r²SCAN gives a substitutional Tc impurity at the Ti site in tetragonal SrTiO3 (overall spin moment 1 μB when the defect charge is +2, 2 μB when it is +1) (remark: depends on the cell's size; may include a distortion of the host itself; such values missed their lab check) a relaxation energy in charge state +2, from the equilibrium geometry of charge state +1 of 0.75 eV, a Huang–Rhys factor S for relaxation in charge state +2 from the geometry of charge state +1 of 13, a 1D effective phonon energy ħΩ, charge +2, +2/+1 CCD of 46 meV, a relaxation energy in charge state +1, from the equilibrium geometry of charge state +2 of 0.77 eV, a Huang–Rhys factor S for relaxation in charge state +1 from the geometry of charge state +2 of 13 and a 1D effective phonon energy ħΩ, charge +1, +2/+1 CCD of 47 meV. r2SCAN-D4//ωB97X-D3(BJ) predicts that the bimolecular gas-phase abstraction step Cl + SiH(CH3)3 → Si(CH3)3 + HCl has an enthalpy change from reactants to products at 298 K of -51.0 kJ/mol.